{"formula": "ordered Ge0.5Si0.5O2", "sg": "No. 47", "xc": "DFT (PBEsol)", "lowest optical phonon at the zone centre (negative if imaginary) [cm⁻¹]": 159.0, "mean electronic relative permittivity": 3.866, "long-wavelength refractive index (mean over directions)": 1.966}
{"formula": "C4H4TlI3N2", "sg": "No. 2", "case": "at 2 GPa", "xc": "HSE06+D3(BJ)", "theoretical smallest direct gap [eV]": 2.529}
{"formula": "Ca-Ga-Al compound CaGaAl", "sg": "No. 194", "xc": "DFT (PBEsol)", "volume [Å³/atom]": 21.6}
{"formula": "Zn2As2O7", "sg": "No. 2", "xc": "DFT (PBEsol)", "remark": "without LO-TO splitting", "highest zone-center phonon [cm-1]": 941}
{"formula": "potassium ruthenium hydride K2RuH6", "sg": "No. 164", "xc": "HSE12s", "theoretical band gap [eV]": 1.44}
{"formula": "gold vanadium fluoride AuVF6", "sg": "No. 148", "xc": "WC", "volume [Å³/atom]": 14.2}
{"formula": "ScAsS4", "sg": "No. 82", "xc": "r2SCAN meta-GGA", "volume [Å³/atom]": 26.1}
{"formula": "NiSr2O3Br", "sg": "No. 129", "xc": "HSE06 hybrid DFT", "formation energy [eV/atom]": -2.11}
{"formula": "cesium bismuth chloride CsBiCl6", "sg": "No. 166", "xc": "HSE06 hybrid DFT", "volume [Å³/atom]": 36.6}
{"formula": "Ge5SnSTeSe4", "sg": "Cm", "xc": "MACE-MPA-0 (machine-learned potential)", "volume [Å³/atom]": 24.7}
{"formula": "Sr4N2FCl", "sg": "No. 166", "xc": "DFT (PBEsol)", "volume [Å³/atom]": 20.4}
{"formula": "magnesium cadmium tin selenide Mg2CdSnSe4", "sg": "No. 25", "xc": "HLE17", "density of states within about 0.4 eV of the Fermi level [states/eV per atom]": 0.053}